Within HSE06, the B-S pair (B_Al–S_N) in aluminum nitride (charge-state-specific ground-state geometry) (remark: not checked against measurements) is found to have a CTL (+1/-1) referenced to the valence band edge, cell volume changed hydrostatically by -1.5% of 5.166 eV, a CTL (+1/-1) referenced to the valence band edge, cell volume changed hydrostatically by +1.5% of 5.071 eV, a Fermi level above E_V at which the stable charge state changes between +1 and -1, with -2% biaxial strain in the (001) plane of 5.350 eV, a Fermi level above E_V at which the stable charge state changes between +1 and -1, with +2% biaxial strain in the (001) plane of 4.861 eV, a defect level E(+1/-1) − E_v in the most stable orientation, uniaxially stressed along [100] to -1% strain of 5.145 eV and a defect level E(+1/-1) − E_v in the most stable orientation, uniaxially stressed along [100] to +1% strain of 5.062 eV. The Au-C pair (Au_Si–C_Si) in silicon (charge-state-specific ground-state geometry) was studied in HSE06, where its CTL (+1/0) referenced to the valence band edge, cell volume changed hydrostatically by -1.5% equals 0.261 eV, its CTL (+1/0) referenced to the valence band edge, cell volume changed hydrostatically by +1.5% equals 0.265 eV, its E_v-referenced +1/0 charge-state transition energy at -2% biaxial strain in the (001) plane, most favourable orientation equals 0.087 eV, its E_v-referenced +1/0 charge-state transition energy at +2% biaxial strain in the (001) plane, most favourable orientation equals 0.014 eV, its defect level E(+1/0) − E_v in the most stable orientation, uniaxially stressed along [110] to -1% strain equals 0.152 eV and its defect level E(+1/0) − E_v in the most stable orientation, uniaxially stressed along [110] to +1% strain equals 0.239 eV. The Mg-Ta pair (Mg_Hf–Ta_Hf) in o-hafnium oxide (space group #29) (charge-state-specific ground-state geometry) was studied in HSE06 (remark: the supercell may bias an open shell's anisotropy; its two charges lie on unlike sites or axes; not checked against measurements), where its CTL (-1/-2) referenced to the valence band edge, cell volume changed hydrostatically by -1.5% equals 5.079 eV, its CTL (-1/-2) referenced to the valence band edge, cell volume changed hydrostatically by +1.5% equals 4.950 eV, its Fermi level above E_V at which the stable charge state changes between -1 and -2, with -2% biaxial strain in the (001) plane equals 5.096 eV, its Fermi level above E_V at which the stable charge state changes between -1 and -2, with +2% biaxial strain in the (001) plane equals 4.934 eV, its ε(-1/-2) − E_VBM under [100] uniaxial stress at -1% strain equals 4.993 eV and its ε(-1/-2) − E_VBM under [100] uniaxial stress at +1% strain equals 5.030 eV. Within HSE06, the Al-Ga pair (Al_Zr–Ga_Zr) in monoclinic zirconia (charge-state-specific ground-state geometry) (remark: its two charges lie on unlike sites or axes; not checked against measurements) is found to have a CTL (0/-2) referenced to the valence band edge, cell volume changed hydrostatically by -1.5% of 1.676 eV, a CTL (0/-2) referenced to the valence band edge, cell volume changed hydrostatically by +1.5% of 1.685 eV, a Fermi level above E_V at which the stable charge state changes between 0 and -2, with -2% biaxial strain in the (001) plane of 1.763 eV, a Fermi level above E_V at which the stable charge state changes between 0 and -2, with +2% biaxial strain in the (001) plane of 1.653 eV, an ε(0/-2) − E_VBM under [100] uniaxial stress at -1% strain of 1.721 eV and an ε(0/-2) − E_VBM under [100] uniaxial stress at +1% strain of 1.631 eV. The Mg-N pair (Mg_Al–N_O) in θ-alumina (charge-state-specific ground-state geometry) was studied in HSE06 (remark: the pair may not be bound; the supercell may bias an open shell's anisotropy; not checked against measurements), where its CTL (0/-1) referenced to the valence band edge, cell volume changed hydrostatically by -1.5% equals 1.922 eV, its CTL (0/-1) referenced to the valence band edge, cell volume changed hydrostatically by +1.5% equals 1.938 eV, its Fermi level above E_V at which the stable charge state changes between 0 and -1, with +2% biaxial strain in the (001) plane equals 2.192 eV, its ε(0/-1) − E_VBM under [100] uniaxial stress at -1% strain equals 1.815 eV and its ε(0/-1) − E_VBM under [100] uniaxial stress at +1% strain equals 2.041 eV. The Ga-Li pair (Ga_Mg–Li_Mg) in magnesium oxide (charge-state-specific ground-state geometry) was studied in HSE06 (remark: the supercell may bias an open shell's anisotropy; not checked against measurements), where its CTL (+1/0) referenced to the valence band edge, cell volume changed hydrostatically by -1.5% equals 0.017 eV, its CTL (+1/0) referenced to the valence band edge, cell volume changed hydrostatically by +1.5% equals 0.059 eV, its E_v-referenced +1/0 charge-state transition energy at +2% biaxial strain in the (001) plane, most favourable orientation equals 0.056 eV and its defect level E(+1/0) − E_v in the most stable orientation, uniaxially stressed along [110] to +1% strain equals 0.014 eV. The Ca-Cl pair (Ca_Ga–Cl_O) in monoclinic gallium oxide (charge-state-specific ground-state geometry) was studied in HSE06 (remark: the supercell may bias an open shell's anisotropy; not checked against measurements), where its CTL (+1/0) referenced to the valence band edge, cell volume changed hydrostatically by -1.5% equals 0.467 eV, its CTL (+1/0) referenced to the valence band edge, cell volume changed hydrostatically by +1.5% equals 0.515 eV, its Fermi level above E_V at which the stable charge state changes between +1 and 0, with -2% biaxial strain in the (001) plane equals 0.479 eV, its Fermi level above E_V at which the stable charge state changes between +1 and 0, with +2% biaxial strain in the (001) plane equals 0.403 eV, its ε(+1/0) − E_VBM under [100] uniaxial stress at -1% strain equals 0.496 eV and its ε(+1/0) − E_VBM under [100] uniaxial stress at +1% strain equals 0.483 eV. Within HSE06, the P-Y pair (P_Si–Y_Zr) in zircon (ZrSiO4) (charge-state-specific ground-state geometry) (remark: the supercell may bias an open shell's anisotropy; not checked against measurements) is found to have a CTL (+1/0) referenced to the valence band edge, cell volume changed hydrostatically by -1.5% of 0.033 eV, a CTL (+1/0) referenced to the valence band edge, cell volume changed hydrostatically by +1.5% of 0.075 eV, a Fermi level above E_V at which the stable charge state changes between +1 and 0, with -2% biaxial strain in the (001) plane of 0.024 eV, a Fermi level above E_V at which the stable charge state changes between +1 and 0, with +2% biaxial strain in the (001) plane of 0.121 eV, a defect level E(+1/0) − E_v in the most stable orientation, uniaxially stressed along [100] to -1% strain of 0.048 eV and a defect level E(+1/0) − E_v in the most stable orientation, uniaxially stressed along [100] to +1% strain of 0.087 eV. Within HSE06, the Ca-Ca pair (Ca_La–Ca_La) in rhombohedral lanthanum aluminate (charge-state-specific ground-state geometry) (remark: rough, as the host's stress is far from linear; the supercell may bias an open shell's anisotropy; a charge isn't stable at this strain; not checked against measurements) is found to have a CTL (+1/0) referenced to the valence band edge, cell volume changed hydrostatically by -1.5% of -0.207 eV, a CTL (+1/0) referenced to the valence band edge, cell volume changed hydrostatically by +1.5% of -0.317 eV, a Fermi level above E_V at which the stable charge state changes between +1 and 0, with +2% biaxial strain in the (001) plane of -0.218 eV, a defect level E(+1/0) − E_v in the most stable orientation, uniaxially stressed along [100] to -1% strain of -0.384 eV and a defect level E(+1/0) − E_v in the most stable orientation, uniaxially stressed along [100] to +1% strain of -0.288 eV. Within HSE06, Mg on Si's site next to interstitial H in beta-Si3N4 (space group P63/m) (in its lowest form at each charge) (remark: the supercell may bias an open shell's anisotropy; not checked against measurements) is found to have a CTL (0/-1) referenced to the valence band edge, cell volume changed hydrostatically by -1.5% of 0.703 eV, a CTL (0/-1) referenced to the valence band edge, cell volume changed hydrostatically by +1.5% of 0.701 eV, a Fermi level above E_V at which the stable charge state changes between 0 and -1, with -2% biaxial strain in the (001) plane of 0.555 eV, a Fermi level above E_V at which the stable charge state changes between 0 and -1, with +2% biaxial strain in the (001) plane of 0.843 eV, a defect level E(0/-1) − E_v in the most stable orientation, uniaxially stressed along [100] to -1% strain of 0.678 eV and a defect level E(0/-1) − E_v in the most stable orientation, uniaxially stressed along [100] to +1% strain of 0.759 eV.